compound, symmetry, system, method, remark, electron-wind coefficient K = Z*_wind ρ for current along the jump (negative for a push along the electron flow) [uOhm cm]
Al4Ca, I4/mmm, "vacancy-mediated Al self-diffusion jump, hop from Wyckoff site 4d to 4e on the Al sublattice, length 2.65 Å, fractional displacement (0, 0.5, 0.14)", RPBE + a wind-force scattering model, the same calculation in r2SCAN missed its lab check; the scattering model may not suit this case, -92
Ir (iridium), Fm-3m, "hop of a single Ga impurity into an adjacent Ir vacancy, hop length 2.72 Å, hop vector (0, 0.5, 0.5) in units of the lattice vectors a, b, c", r2SCAN + a wind-force scattering model, this method missed its lab check; its sign is often wrong in transition metals, 42
Al (aluminum), Fm-3m, "hop of a single Ru impurity into an adjacent Al vacancy, hop length 2.83 Å, hop vector (0, 0.5, 0.5) in units of the lattice vectors a, b, c", r2SCAN + a wind-force scattering model, this method missed its lab check, -882
Ta (tantalum), Im-3m, "hop of a single Cu impurity into an adjacent Ta vacancy, hop length 2.86 Å, hop vector (0.5, 0.5, 0.5) in units of the lattice vectors a, b, c", r2SCAN + a wind-force scattering model, this method missed its lab check; its sign is often wrong in transition metals, 57